Simulation summary

Formula  Functional  Result
SnS grown at 300 °C (anion share 1) with Na at a doping level of 10^18.4 cm⁻³  VASP (PBEsol with hybrid band edges)  log₁₀ of the valence-band hole concentration in cm⁻³ 18.52; supersaturation Δμ -0.304 eV
Ge:Ga (N_Ga = 10^20.07 cm⁻³, T_growth = 800 °C)  Ours   (r2SCAN)  log₁₀ of the valence-band hole concentration in cm⁻³ 20.07; log₁₀ solid solubility (cm⁻³) 20.88; supersaturation Δμ -0.608 eV
gallium-doped silicon with a dopant concentration of 10^19.15 cm⁻³, grown at 960 °C under a hydrogen partial pressure of 10^−3.5 bar and subsequently annealed at 400 °C  Ours   (r2SCAN)  log₁₀ of the valence-band hole concentration in cm⁻³ 19.15; log₁₀ solid solubility (cm⁻³) 20.19; supersaturation Δμ -0.405 eV
4H-SiC, doped with 10^18.6 cm⁻³ Al, grown at 1800 °C with anion share 0.8  VASP (PBEsol with hybrid band edges)  log₁₀ of the valence-band hole concentration in cm⁻³ 16.31; acceptor depth 0.354 eV; supersaturation Δμ -0.853 eV
GaAs grown at 675 °C (anion share 0.5) with Be at a doping level of 10^18.1 cm⁻³  VASP (PBEsol)  log₁₀ of the valence-band hole concentration in cm⁻³ 18.08; acceptor depth 0.0202 eV; supersaturation Δμ -0.911 eV
SnSe, doped with 10^19.8 cm⁻³ Na, grown at 400 °C with anion share 1 and 10^−3 bar of hydrogen  VASP (PBEsol with hybrid band edges)  log₁₀ of the valence-band hole concentration in cm⁻³ 19.80; acceptor depth 0.00163 eV; log₁₀ of the charge carried by compensating defects in e per cm³ 15.27; supersaturation Δμ 0.00548 eV
ZnTe grown at 1000 °C (anion share 0.4) with P at a doping level of 10^19.42 cm⁻³  Ours   (r2SCAN)  log₁₀ of the valence-band hole concentration in cm⁻³ 19.42; acceptor depth 0.0447 eV; log₁₀ of the charge carried by compensating defects in e per cm³ 13.54; supersaturation Δμ -0.462 eV
Ge with 35% Si, doped with 10^20.12 cm⁻³ Ga and 10^20 cm⁻³ Sb, grown at 750 °C  VASP (PBEsol with hybrid band edges)  log₁₀ of the valence-band hole concentration in cm⁻³ 19.50; log₁₀ solid solubility (cm⁻³) 20.39; supersaturation Δμ -0.0258 eV
Si:B (N_B = 10^20.41 cm⁻³, T_growth = 1200 °C)  VASP (PBEsol)  log₁₀ of the valence-band hole concentration in cm⁻³ 20.41; acceptor depth 0.0263 eV; supersaturation Δμ 0.0808 eV
CdTe, doped with 10^19.2 cm⁻³ As and 10^18.8 cm⁻³ Cl, grown at 1000 °C with anion share 0.3  HSE (33% exact exchange) defect energies in mass action  log₁₀ of the valence-band hole concentration in cm⁻³ 18.27; log₁₀ solid solubility (cm⁻³) 19.34; supersaturation Δμ -0.0745 eV
GaP doped to 10^18.1 cm⁻³ with magnesium, grown at 1000 °C in 10^−2 bar of hydrogen with the anion chemical potential a fraction 0.8 of the way from the anion-poor to the anion-rich limit, and subsequently annealed at 500 °C  Ours   (r2SCAN)  log₁₀ of the valence-band hole concentration in cm⁻³ 18.00; acceptor depth 0.0392 eV; supersaturation Δμ -0.607 eV
CuI grown at 240 °C (anion share 0.81) with Li at a doping level of 10^16.5 cm⁻³  VASP (PBEsol with hybrid band edges)  log₁₀ of the valence-band hole concentration in cm⁻³ 18.88; acceptor depth 0.150 eV; log₁₀ of the charge carried by compensating defects in e per cm³ 16.91; log₁₀ solid solubility (cm⁻³) 21.25; supersaturation Δμ -0.484 eV